Simulation summary

orthorhombic PtSi (Pnma, No. 62) (MnP-type, b < a < c, uniaxial tension along [100], all other stress components relaxed) was studied in PBEsol (remark: in r2SCAN the structure is unstable, or nearly so, even before it's strained), where its true tensile stress σ at ε = 1% equals 1.90 GPa, its true tensile stress σ at ε = 2.5% equals 4.44 GPa, its true tensile stress σ at ε = 5% equals 7.33 GPa, its true tensile stress σ at ε = 7.5% equals 9.17 GPa, its true tensile stress σ at ε = 10% equals 10.5 GPa and its true tensile stress σ at ε = 12.5% equals 11.6 GPa. Within r²SCAN, cubic AlP (F-43m, No. 216) (stretched along [111], otherwise unconstrained) is found to have a true tensile stress σ at ε = 15% of 18.0 GPa, a true tensile stress σ at ε = 17.5% of 18.3 GPa and a true tensile stress σ at ε = 20% of 17.7 GPa. An ordered alloy with N on 1 of 8 As sites in GaAs (F-43m) (neutral Ga8As7N cell of symmetry F-43m, in tension along [111], other stresses relaxed) was studied in PBEsol (remark: the structure may change to another form before the highest stress), where its true tensile stress σ at ε = 8.1% equals 5.24 GPa, its true tensile stress σ at ε = 10.6% equals 6.85 GPa, its true tensile stress σ at ε = 13.1% equals 8.35 GPa, its true tensile stress σ at ε = 15.6% equals 9.50 GPa, its true tensile stress σ at ε = 18.1% equals 10.2 GPa and its true tensile stress σ at ε = 19.5% equals 10.4 GPa. cubic CoAl (Pm-3m, No. 221) (stretched along [111] with all other stress components relaxed to a constant 8 GPa hydrostatic pressure, stress and strain in excess of their hydrostatic values) was studied in PBEsol, where its true tensile stress σ at ε = 30% equals 34.3 GPa and its true tensile stress σ at ε = 32.5% equals 33.6 GPa. cubic Al3Sc (Pm-3m, No. 221) (L1_2 structure, at 2 GPa hydrostatic tension, uniaxial tension along [100], other stresses relaxed, stress and strain measured from the hydrostatically stretched state) was studied in RPBE, where its true tensile stress σ at ε = 1% equals 1.52 GPa, its true tensile stress σ at ε = 2.5% equals 3.62 GPa, its true tensile stress σ at ε = 5% equals 6.60 GPa, its true tensile stress σ at ε = 7.5% equals 8.88 GPa and its true tensile stress σ at ε = 10% equals 10.1 GPa. Within RPBE, cubic Ag (Fm-3m, No. 225) (stretched along [100], otherwise unconstrained) (remark: past the first instability in r2SCAN) is found to have a true tensile stress σ at ε = 27.5% of 9.89 GPa, a true tensile stress σ at ε = 30% of 10.1 GPa, a true tensile stress σ at ε = 32.5% of 10.2 GPa, a true tensile stress σ at ε = 35% of 10.1 GPa and a true tensile stress σ at ε = 37.5% of 9.99 GPa. Within RPBE, an ordered substitutional alloy with Co occupying 1/16 of the Ru sites in Ru (P6_3/mmc, No. 194) (neutral Ru15Co supercell, space group P-6m2, uniaxial tension along [0001], all other stress components relaxed) (remark: may be of another magnetic state) is found to have a true tensile stress σ at ε = 10% of 35.3 GPa and a true tensile stress σ at ε = 12.5% of 33.9 GPa. tetragonal SiO2 (P4_12_12, No. 92) (α-cristobalite structure, tension along [001] under uniaxial stress) was studied in r²SCAN, where its true tensile stress σ at ε = 1% equals 0.44 GPa and its true tensile stress σ at ε = 2.5% equals 1.13 GPa. cubic Co (Fm-3m, No. 225) (stretched along [100], otherwise unconstrained) was studied in r²SCAN, where its true tensile stress σ at ε = 1% equals 1.63 GPa, its true tensile stress σ at ε = 2.5% equals 4.30 GPa, its true tensile stress σ at ε = 5% equals 8.94 GPa, its true tensile stress σ at ε = 7.5% equals 13.4 GPa, its true tensile stress σ at ε = 10% equals 18.0 GPa and its true tensile stress σ at ε = 12.5% equals 21.9 GPa. ZrO2 (P42/nmc) (tetragonal structure, in tension along [110], other stresses relaxed) was studied in PBEsol (remark: past the first instability in r2SCAN), where its true tensile stress σ at ε = 20% equals 61.7 GPa, its true tensile stress σ at ε = 22.5% equals 67.1 GPa, its true tensile stress σ at ε = 25% equals 71.8 GPa, its true tensile stress σ at ε = 27.5% equals 76.2 GPa, its true tensile stress σ at ε = 30% equals 80.0 GPa and its true tensile stress σ at ε = 32.5% equals 83.5 GPa. Within RPBE, an ordered substitutional alloy with P occupying 1/16 of the Cu sites in Cu (Fm-3m, No. 225) (neutral Cu15P cell of space group Im-3m, uniaxial tension along [110], other stress components relaxed) is found to have a true tensile stress σ at ε = 1% of 1.02 GPa, a true tensile stress σ at ε = 2.5% of 2.21 GPa, a true tensile stress σ at ε = 5% of 3.32 GPa, a true tensile stress σ at ε = 6.2% of 3.58 GPa, a true tensile stress σ at ε = 7.5% of 3.65 GPa and a true tensile stress σ at ε = 8.8% of 3.51 GPa. Within RPBE, HfN (Fm-3m) (in tension along [111], other stresses relaxed) (remark: past the first instability in r2SCAN) is found to have a true tensile stress σ at ε = 50% of 82.2 GPa. Within PBEsol, cubic AlN (F-43m, No. 216) (stretched along [110], otherwise unconstrained) is found to have a true tensile stress σ at ε = 15% of 26.8 GPa, a true tensile stress σ at ε = 17.5% of 26.9 GPa, a true tensile stress σ at ε = 18.8% of 26.7 GPa and a true tensile stress σ at ε = 20% of 22.8 GPa. hexagonal ZnO (P6_3mc, No. 186) (wurtzite, uniaxial strain perpendicular to the (11-20) plane, in-plane lattice parameters fixed) was studied in RPBE, where its true tensile stress σ at ε = 18% equals 19.6 GPa. Ga2O3 (R-3c) (corundum-type structure, in tension along [2-1-10], other stresses relaxed) was studied in PBEsol, where its true tensile stress σ at ε = 1% equals 2.78 GPa, its true tensile stress σ at ε = 2.5% equals 6.90 GPa, its true tensile stress σ at ε = 5% equals 13.3 GPa, its true tensile stress σ at ε = 7.5% equals 18.8 GPa and its true tensile stress σ at ε = 10% equals 22.9 GPa. Within RPBE, hexagonal SiC (P6_3mc, No. 186) (polytype 6H, tensile axis [10-10], other σij = 0) is found to have a true tensile stress σ at ε = 1% of 4.44 GPa, a true tensile stress σ at ε = 2.5% of 10.9 GPa, a true tensile stress σ at ε = 5% of 20.8 GPa, a true tensile stress σ at ε = 7.5% of 29.5 GPa, a true tensile stress σ at ε = 10% of 36.9 GPa and a true tensile stress σ at ε = 12.5% of 42.6 GPa. Within RPBE, tetragonal TaAl3 (I4/mmm, No. 139) (TiAl3-type (D022) structure, pulled in tension along [100] under a constant hydrostatic pressure of 4 GPa, other stresses allowed to relax, with stress and strain zeroed at the pressurized state) is found to have a true tensile stress σ at ε = 1% of 2.14 GPa, a true tensile stress σ at ε = 2.5% of 5.29 GPa, a true tensile stress σ at ε = 5% of 10.3 GPa, a true tensile stress σ at ε = 7.5% of 14.7 GPa, a true tensile stress σ at ε = 10% of 18.2 GPa and a true tensile stress σ at ε = 12.5% of 20.8 GPa. Within r²SCAN, tetragonal W5Si3 (I4/mcm, No. 140) (W5Si3-type, uniaxial tension along [110], other stress components relaxed) is found to have a true tensile stress σ at ε = 1% of 4.08 GPa, a true tensile stress σ at ε = 2.5% of 9.55 GPa, a true tensile stress σ at ε = 5% of 17.0 GPa, a true tensile stress σ at ε = 7.5% of 22.3 GPa and a true tensile stress σ at ε = 10% of 25.8 GPa. Within RPBE, cubic AlAs (F-43m, No. 216) (stretched along [100] with all other stress components relaxed to a constant 4 GPa hydrostatic pressure, stress and strain in excess of their hydrostatic values) is found to have a true tensile stress σ at ε = 15% of 13.7 GPa, a true tensile stress σ at ε = 17.5% of 16.2 GPa, a true tensile stress σ at ε = 20% of 18.5 GPa, a true tensile stress σ at ε = 22.5% of 20.6 GPa and a true tensile stress σ at ε = 25% of 22.3 GPa. MgF2 (P42/mnm) (rutile-type structure, in tension along [100], other stresses relaxed) was studied in RPBE, where its true tensile stress σ at ε = 1% equals 0.75 GPa, its true tensile stress σ at ε = 2.5% equals 1.88 GPa, its true tensile stress σ at ε = 5% equals 3.75 GPa, its true tensile stress σ at ε = 7.5% equals 5.50 GPa, its true tensile stress σ at ε = 10% equals 7.16 GPa and its true tensile stress σ at ε = 12.5% equals 8.58 GPa. cubic RuSi (Pm-3m, No. 221) (one-dimensional strain normal to (110), laterally clamped) was studied in RPBE, where its true tensile stress σ at ε = 1.2% equals 4.22 GPa, its true tensile stress σ at ε = 3% equals 9.85 GPa and its true tensile stress σ at ε = 6% equals 17.6 GPa. V2AlC (P63/mmc) (MAX-phase structure, in tension along [2-1-10], other stresses relaxed) was studied in PBEsol, where its true tensile stress σ at ε = 1% equals 3.12 GPa, its true tensile stress σ at ε = 2.5% equals 7.45 GPa, its true tensile stress σ at ε = 5% equals 13.9 GPa, its true tensile stress σ at ε = 7.5% equals 19.2 GPa, its true tensile stress σ at ε = 10% equals 23.6 GPa and its true tensile stress σ at ε = 12.5% equals 27.0 GPa. Within RPBE, ScN (Fm-3m) (in tension along [110], other stresses relaxed) (remark: past the first instability in r2SCAN) is found to have a true tensile stress σ at ε = 7.5% of 21.4 GPa, a true tensile stress σ at ε = 10% of 26.3 GPa, a true tensile stress σ at ε = 12.5% of 30.4 GPa, a true tensile stress σ at ε = 15% of 33.4 GPa, a true tensile stress σ at ε = 17.5% of 35.9 GPa and a true tensile stress σ at ε = 20% of 37.6 GPa. rhombohedral GeTe (R3m, No. 160) (polar rhombohedral phase, uniaxial tensile stress along [2-1-13], lateral stresses relaxed) was studied in PBEsol, where its true tensile stress σ at ε = 15% equals 3.22 GPa, its true tensile stress σ at ε = 17.5% equals 3.17 GPa and its true tensile stress σ at ε = 20% equals 2.99 GPa. cubic CdTe (F-43m, No. 216) (stretched along [221], otherwise unconstrained) was studied in PBEsol, where its true tensile stress σ at ε = 15% equals 5.47 GPa, its true tensile stress σ at ε = 17.5% equals 5.76 GPa, its true tensile stress σ at ε = 19% equals 5.77 GPa, its true tensile stress σ at ε = 20% equals 5.83 GPa, its true tensile stress σ at ε = 21.2% equals 5.73 GPa and its true tensile stress σ at ε = 22.5% equals 5.39 GPa. cubic FeAl (Pm-3m, No. 221) (stretched along [111], otherwise unconstrained) was studied in r²SCAN (remark: a lower, probably false magnetic state was set aside; run without spin, though a magnetic state lies lower at the highest stress; past the first instability in r2SCAN), where its true tensile stress σ at ε = 17.5% equals 30.4 GPa, its true tensile stress σ at ε = 20% equals 30.8 GPa, its true tensile stress σ at ε = 22.5% equals 31.3 GPa, its true tensile stress σ at ε = 25% equals 31.6 GPa, its true tensile stress σ at ε = 27.5% equals 31.6 GPa and its true tensile stress σ at ε = 30% equals 31.4 GPa. Within RPBE, hexagonal ZrB2 (P6/mmm, No. 191) (AlB2-type, uniaxial tension along [2-1-10], other stress components relaxed) is found to have a true tensile stress σ at ε = 1% of 4.99 GPa, a true tensile stress σ at ε = 2.5% of 11.9 GPa, a true tensile stress σ at ε = 5% of 22.2 GPa, a true tensile stress σ at ε = 7.5% of 30.9 GPa and a true tensile stress σ at ε = 10% of 38.1 GPa. Within PBEsol, an ordered alloy with Ir on 1 of 16 Mo sites in Mo (Im-3m) (neutral Mo15Ir cell of symmetry Pm-3m, in tension along [100], other stresses relaxed) is found to have a true tensile stress σ at ε = 1% of 3.50 GPa, a true tensile stress σ at ε = 2.5% of 8.34 GPa, a true tensile stress σ at ε = 5% of 15.3 GPa, a true tensile stress σ at ε = 7.5% of 20.2 GPa, a true tensile stress σ at ε = 10% of 23.0 GPa and a true tensile stress σ at ε = 11.2% of 23.5 GPa. Within RPBE, cubic GaSb (F-43m, No. 216) (tensile axis [100], superimposed isotropic tension held at 2 GPa, remaining stresses relaxed, with the hydrostatically expanded crystal as the stress and strain reference) is found to have a true tensile stress σ at ε = 15% of 6.33 GPa, a true tensile stress σ at ε = 17.5% of 6.99 GPa, a true tensile stress σ at ε = 20% of 7.47 GPa, a true tensile stress σ at ε = 22.5% of 7.84 GPa, a true tensile stress σ at ε = 25% of 8.12 GPa and a true tensile stress σ at ε = 27.5% of 8.30 GPa. Within r²SCAN, HfC (Fm-3m) (in tension along [110], other stresses relaxed) is found to have a true tensile stress σ at ε = 15% of 48.2 GPa. Within RPBE, tetragonal NbAl3 (I4/mmm, No. 139) (D0₂₂, uniaxial tension along [001], other stresses relaxed) is found to have a true tensile stress σ at ε = 1% of 2.44 GPa, a true tensile stress σ at ε = 2.5% of 5.91 GPa, a true tensile stress σ at ε = 5% of 11.2 GPa, a true tensile stress σ at ε = 7.5% of 15.7 GPa, a true tensile stress σ at ε = 10% of 19.5 GPa and a true tensile stress σ at ε = 12.5% of 22.6 GPa. Within r²SCAN, an ordered substitutional alloy with Ag occupying 1/16 of the W sites in W (Im-3m, No. 229) (uncharged W15Ag ordered cell, symmetry Pm-3m, pulled along [100] under uniaxial stress) is found to have a true tensile stress σ at ε = 1% of 3.59 GPa, a true tensile stress σ at ε = 2.5% of 8.48 GPa, a true tensile stress σ at ε = 5% of 15.2 GPa, a true tensile stress σ at ε = 7.5% of 20.2 GPa, a true tensile stress σ at ε = 10% of 22.8 GPa and a true tensile stress σ at ε = 12.5% of 23.5 GPa.